Computed values

HSE predicts that Cd2MgS2Te (P3m1, #156) (+4.5% biaxial strain in (0001), no Poisson relaxation) has a minimum optical phonon frequency ω_min at the Γ point (imaginary modes negative) of 38.71 cm⁻¹.
r2SCAN+SOC gives ordered Mg0.5Zn0.5Te (P-31m, #162) a formation energy of -0.6 eV per atom.
PET-OMAD-S+D3(BJ) (machine-learned potential) gives CdCu2Se3SnTe (Cm, #8) a formation energy of -0.2 eV per atom.
GGA-PBEsol predicts that Mg2Zn2SSe3 (R3m) has a minimum optical phonon frequency ω_min at the Γ point (imaginary modes negative) of 38.28 cm⁻¹.
GGA-PBEsol predicts that ScZrTaO6 (scandium zirconium tantalum oxide) (P4_2nm, #102) (+2.4% biaxial strain in (001), no Poisson relaxation) has a mean in-plane stress σ_∥ (positive = tensile) of 9.344 GPa.
r²SCAN gives Ge4PbSi (P3m1, #156) a volume of 25 Å³/atom.
HSE gives magnesium iodide (I-42d, #122) a computed bandgap of 4.6 eV.
r2SCAN+D3(BJ) gives 1T-vanadium ditelluride (remark: doubtful) a minimum optical phonon frequency ω_min at the Γ point (imaginary modes negative) of 77.91 cm⁻¹.
Stillinger-Weber (force field) predicts that CdHgTe2 (P-4m2) (at 8 GPa) (remark: without LO-TO splitting) has a highest phonon wavenumber at q = 0 (without LO–TO splitting) of 227 cm⁻¹.
HSE gives Mg3Mn3Se4Te2 (P3m1, #156) ((0001) biaxial strain, ε = +3%) (remark: not the ground state) a lattice parameter along the a axis of 4.446 Å, a c-axis lattice parameter of 20.68 Å, a mass density of 3.794 g/cm^3, an average nearest-neighbor distance of 2.617 Å, a shortest Se nearest-neighbour distance of 2.563 Å and a maximum first-shell bond length around selenium of 2.663 Å.
GGA-PBEsol gives ordered HgSe0.4Te0.6 (I-4m2, #119) a formation energy of -0.2 eV per atom.
MS-PBEl gives 4H-tin disulfide a computed minimum direct energy gap of 1.639 eV. Measurements on SnS2 (CdI2 type, P-3m1) find a smallest direct gap of 2.88 eV (single crystal, forbidden direct transitions, optical absorption).
r²SCAN predicts that Cd2HfSnO6 (R3) (+1.5% biaxial strain in the (0001) plane) has a static dielectric constant κ of 23.
HSE gives Ba2MoCuN (P4/mmm) an average DOS within approximately ±0.2 eV of the Fermi level of 0.257 states/eV per atom, a spin polarisation in the vicinity of the Fermi level of 16.89 % and a max. atomic spin moment m_s of 1.964 Bohr magnetons.
r2SCAN+rVV10 predicts that Sr3V2O6 (strontium vanadium oxide) (I4/mmm, #139) has a formation energy of -2.9 eV per atom.
N12 predicts that Cs3AuI2 (cesium gold iodide) (I4/mmm, #139) has a bulk modulus B_0 of 8 GPa.
GGA-PBEsol predicts that the Mg-Pt-Pd-Ga compound MgPtPdGa (Pmmm, #47) has a ν_H of 0.338, a speed of sound (longitudinal, polycrystalline) of 4.525 km/s, a transverse acoustic velocity v_T in polycrystalline form of 2.241 km/s and an elastic-constant Debye temperature T_D of 305.3 K.
GW (G₀W₀@r2SCAN) predicts that MnHfF6 (manganese hafnium fluoride) (P-1, #2) has a computed bandgap of 7.3 eV.
HSE gives the Ta-Nb-Mo compound Ta4Nb2Mo (Cmmm, #65) a formation energy of 0.0 eV per atom.
HSE predicts that O8PbSiSn2 (C2/m, #12) has a computed bandgap of 2.0 eV.
HSE predicts that KBaSb (potassium barium antimonide) (P6_3/mmc, #194) has a m_e* of 0.26 m_0.
HSE predicts that MgCdZn2O4 (R3m) has a computed bandgap of 1.8 eV.
HSE gives the Co-Rh-Ni-Mg compound Co2RhNi3Mg6 (Immm, #71) ((001) biaxial strain, ε = -1%) a volume of 14 Å³/atom.
HSE gives Cd3SeTe5Zn3 (P3m1, #156) (+1% [0001] uniaxial strain) a minimum optical phonon frequency ω_min at the Γ point (imaginary modes negative) of 21.70 cm⁻¹.